monoclinic TaMoO5 [C2/c] | DFT (HSE06) | HSE06 starting-point band gap for G0W0 1.48 eV
CuNi9O10 [P-1] | DFT (HSE06) | HSE06 starting-point band gap for G0W0 2.85 eV
trigonal Li2MnO2 [P-3m1], start: HSE06 | DFT (HSE06) | HSE06 starting-point band gap for G0W0 4.30 eV
FeO [C2/c] | DFT (HSE06) | HSE06 starting-point band gap for G0W0 2.28 eV